DFT results

Task: estimate the HSE06 on r2SCAN geometries result for an In atom (neighbours O at 2.12, 2.14, 2.18, 2.21, 2.22 and 2.29 Å; nearest metal In at 3.00 Å; 4.63 Å from the defect) at an O vacancy holding one H (charge 0; as H on metal; the missing O was bonded to 3 In; nearest metals In at 1.6 Å, In at 2.1 Å, In at 2.4 Å, In at 3.1 Å and In at 3.8 Å) in amorphous In2O3 (remark: a learned potential made the glass; this form is never the stable one in HSE06).
Answer: net s spin on the atom (in its PAW sphere) 0.003 electrons, net p spin on the atom (in its PAW sphere) 0.003 electrons and net d spin on the atom (in its PAW sphere) 0.002 electrons

Task: estimate the LAK on r2SCAN geometries result for a Zn atom (neighbours O at 1.90, 1.99 and 2.05 Å; nearest metal Zn at 2.66 Å; 2.17 Å from the defect) with the most spin in its sphere at an O vacancy (charge +1; the missing O was bonded to 1 In and 3 Zn; nearest metals Zn at 2.0 Å, Zn at 2.2 Å, In at 2.4 Å, Zn at 2.8 Å and Zn at 3.4 Å) in amorphous oxide of In and Zn in the atomic ratio 1:3 (remark: a learned potential made the glass; it may ionize in a larger cell; this form is never the stable one in HSE06).
Answer: net s spin on the atom (in its PAW sphere) 0.073 electrons, net p spin on the atom (in its PAW sphere) 0.059 electrons and net d spin on the atom (in its PAW sphere) -0.008 electrons